Simulation summary

When Al3 Pd5 (Cmmm, No. 65) (in the unit cell of Ni5Al3) is calculated with LDA, the calculated electronic band gap is 0.0 eV.
We ran PET-MAD-S 1.6 (machine-learned potential) on Br3 Cl3 Cs1 Ge1 Sc1 (P1, No. 1) and found that its Voigt–Reuss–Hill shear modulus is 4.90 GPa, its polycrystalline Young's modulus (Hill) is 13.23 GPa, its νH is 0.349, its longitudinal sound speed in the polycrystalline material is 2.634 km/s, its transverse elastic wave velocity in the polycrystal is 1.268 km/s and its Debye temperature derived from elastic moduli is 128.4 K.